First-principles data

formula	space group	case	functional	remark	result
LuNaPo₂	R3̄m, rhombohedral	(112̄0)-oriented surface, film thickness 4.4 Å	HSE06	-	theoretical smallest direct gap 2.400 eV
Ga7P2As5	I-4m2	neutral P vacancy, 28-atom cell, from the pure elements	r2SCAN+D3(BJ)-ATM	doubtful: it includes the strain energy of another functional's geometry	defect formation energy 3.5 eV